wurtzite CoO(0001) with 5.7 bridging OH per nm² (a model of native cobalt oxide), bis(ethylbenzene)molybdenum adsorbed, 1.40 nm² of surface per supercell; r²SCAN+rVV10; minimum Mo(molecule)–H(surface) distance: 2.87 Å; Bader net charge of the adsorbate: 0.03 e